{"compound": "amorphous HfO2 with 6.7×10¹⁴ OH/cm²", "system": "reaction [C2H3O2]* + Hf(MeCp)2Me2 → Me* + [C2H3O2]Hf(MeCp)2Me* (Hf(MeCp)2Me2 = dimethylbis(methylcyclopentadienyl)hafnium) at a full inhibitor layer of acetic acid (bound by AcOH + OH* → C2H3O2* + H2O; 6.7 per nm²), 1.19 nm² cell, gas at 10 Pa", "method": "transition-state theory on ωB97M-V//r2SCAN+rVV10", "remark": "not checked against measurements; from a constrained structure, not a true saddle; one patch of a glass that a learned potential made; with estimated vibrations", "Arrhenius activation energy at 250 °C, relative to the adsorbed state [eV]": 1.98, "log10(k/s⁻¹) from the adsorbed state at 250 °C": -7.8, "log10 of the site-normalized forward reaction rate in s⁻¹ at 250 °C, treating the reaction as irreversible": -13.5}
{"compound": "isolated neutral Fe–I atom pair", "system": "lowest electronic state found, head-on collision, by centre-of-mass energy", "method": "scalar-relativistic PBE0", "remark": "not checked against measurements", "minimum internuclear distance at a collision energy of 1 eV [Å]": 1.866, "minimum internuclear distance at a collision energy of 3 eV [Å]": 1.779, "minimum internuclear distance at a collision energy of 10 eV [Å]": 1.605, "minimum internuclear distance at a collision energy of 30 eV [Å]": 1.384, "minimum internuclear distance at a collision energy of 100 eV [Å]": 1.108, "minimum internuclear distance at a collision energy of 300 eV [Å]": 0.866}
{"compound": "bare W(110)", "system": "surface W atom (bonded to H and 10 W, and to S of the adsorbate; 0.1 Å above the adsorbate-free surface's top heavy atom) beside reacted HexSH (split into C6H13S (on W) and H (on W)), coverage 0.88 per nm²", "method": "r2SCAN+rVV10", "remark": "other products may be lower", "length of the W–H bond [Å]": 2.03, "shortest W-W bond distance [Å]": 2.70, "longest W–W bond [Å]": 3.19, "interatomic distance of the W-S bond (substrate to adsorbate) [Å]": 2.44}
{"compound": "the gas-phase oxygen transfer Co(CO)3 + N2O → CoO(CO)3 + N2", "method": "r2SCAN-D4//ωB97X-D3(BJ)", "remark": "the same calculation in ωB97M-V missed its lab check on transition metals' reaction enthalpies", "heat of reaction ΔH at 298 K [kJ/mol]": -83.8}
{"compound": "the reaction MoO(CH3)Cl2* + H* → MoOCl2* + CH4* on Mo(110)", "method": "RPBE//rev-vdW-DF2", "remark": "this method puts whole depositions too far uphill; a bond is so stretched that an adsorbate may be little more than its pieces", "ΔE of reaction with adsorbates at infinite separation [eV]": 0.03}
{"compound": "the gas-phase reaction GeH2I2 → GeHI2 + H", "method": "a collision-limit estimate on r2SCAN-D4//PBE0-D3(BJ)", "remark": "not checked against measurements", "upper-limit estimate of log10(k∞ / s⁻¹) at T = 200 °C": -16.2, "upper-limit estimate of log10(k∞ / s⁻¹) at T = 300 °C": -10.4, "upper-limit estimate of log10(k∞ / s⁻¹) at T = 400 °C": -6.3}
{"compound": "amorphous InGaZnO4 (cooled at 3 K/ps)", "system": "Ga atom (neighbours O at 1.74, 1.76 and 1.78 Å; nearest metal Ga at 3.07 Å; 2.49 Å from the defect) at an O vacancy (charge +2; the missing O was bonded to 1 In, 1 Ga and 1 Zn; nearest metals Zn at 2.2 Å, Ga at 2.5 Å, In at 2.7 Å, Ga at 3.2 Å and In at 3.4 Å)", "method": "LAK ΔSCF on r2SCAN geometries", "remark": "not checked against measurements; a learned potential made the glass; without the cell's charged background, about 0.2 eV higher per unit of positive charge", "core-electron binding energy shift ΔCEBE of Ga 2p from the Ga mean in the defect-free film [eV]": 0.91}
{"compound": "gas-phase reaction ZrF⁻ → Zr⁻ + F", "method": "ωB97M-V//ωB97X-D3(BJ)", "remark": "not checked against measurements; an atom's spin-orbit lowering may be too small", "dissociation energy (T = 0 K) [eV]": 6.85}
{"compound": "the aqueous cleavage of the V-O bond of VO(OH)2-OVO(OH)2 (a cluster model of V2O5) by HF2⁻", "system": "3 further explicit waters, etchant at 1 mol/L, a path on which the metal first binds the new group", "method": "PBE0-D3(BJ)/SMD//B3LYP-D4", "remark": "this method missed its lab check; includes the metal's uptake of water; the metal may hold too few waters; forms with a further bridge, which can be much lower, were left out", "G(reactant complex) − G(separated reactants) at 25 °C [kJ/mol]": 2.1, "G_rel of the V–F bond-forming, H-transfer transition state TS1 (25 °C, zero at separated reactants) [kJ/mol]": 33.7, "free energy of intermediate 1 (bond not yet cleaved, new ligand other than water bound to the metal) at 25 °C with respect to the separated reactants [kJ/mol]": -19.9, "free energy of the V–F bond-forming/H-transfer transition state TS2 at 25 °C relative to the reactants at infinite separation [kJ/mol]": 10.0, "relative free energy of the bond-intact second intermediate bearing a new non-aqua ligand on the metal (25 °C, sum of isolated reactants set to zero) [kJ/mol]": 6.0, "G(TS3, V-O breaking) − ΣG(isolated reactants) at 25 °C [kJ/mol]": 14.5}
{"compound": "SiH4 adsorbed on Si-terminated NiSi2(111)", "method": "optB88-vdW//rev-vdW-DF2", "remark": "the same calculation in rev-vdW-DF2 missed its lab check on binding energies", "harmonic free energy of adsorption at 10 Pa and 200 °C [eV]": 0.68, "harmonic free energy of adsorption at 10 Pa and 300 °C [eV]": 0.86, "harmonic free energy of adsorption at 10 Pa and 400 °C [eV]": 1.04}
{"compound": "elementary step Al(CH3)2Cl* → Al(CH3)2* + Cl* at the Al/Sc-terminated (111) surface of Al3Sc", "method": "optB88-vdW//rev-vdW-DF2", "remark": "the same calculation in rev-vdW-DF2 missed its lab check; no saddle, as the path falls straight to the products", "peak energy of the proposed reaction pathway with respect to the adsorbed reactant [eV]": 0.13, "apparent activation energy along the proposed path, relative to the reactant in the gas phase [eV]": -1.35}
{"compound": "Si(100)-(2×1), with one H on each dimer atom", "system": "reaction Si-H* + Ge2H6 → Si-GeH2(GeH3)* + H2, 1.18 nm² cell", "method": "optB88-vdW//r2SCAN+rVV10", "remark": "not checked against measurements", "reaction energy (from the separated reactants to the separated products, with the product in its lowest form found) [eV]": -0.57}
{"compound": "Σ17 (410)[001] STGB in CsCl-type RuAl", "method": "r2SCAN meta-GGA", "remark": "not checked against measurements", "bulk cleavage energy on the grain boundary planes [J/m^2]": 5.40}
{"compound": "monoclinic zirconium dioxide", "system": "S_O, on the 4e site with 3 Zr + 1 O neighbours at a mean 2.21 Å", "method": "r2SCAN meta-GGA", "distance between S and its nearest neighbor O in the +6 charge state [Å]": 1.51, "S dopant offset from the lattice site at q = +6 [Å]": 1.36, "distance between S and its nearest neighbor O in the +4 charge state [Å]": 1.59, "S dopant offset from the lattice site at q = +4 [Å]": 1.03, "distance between S and its nearest neighbor O in the +2 charge state [Å]": 1.71, "S dopant offset from the lattice site at q = +2 [Å]": 1.38}
{"compound": "tungsten disilicide", "space_group": "I4/mmm", "system": "Pt_W", "method": "RPBE", "remark": "not checked against measurements", "ΔEf relative to the most stable Pt site (W-rich limit set by E_f = 0 for a native defect) [eV]": 3.70, "ΔEf relative to the most stable Pt site (Si-rich limit set by E_f = 0 for a native defect) [eV]": 0.00, "formation energy relative to the most stable Pt site, at the midpoint of the chemical potential range [eV]": 0.06}
{"compound": "As2BaCu4", "space_group": "R-3m", "system": "r2SCAN structure", "method": "r2SCAN meta-GGA", "ρλ along the a axis at constant λ [×10⁻¹⁶ Ω m²]": 29.6, "product of bulk resistivity and electron mean free path for current along c, with constant mean free path [×10⁻¹⁶ Ω m²]": 42.6, "ρλ (constant λ, from direction-averaged σ) [×10⁻¹⁶ Ω m²]": 33.0}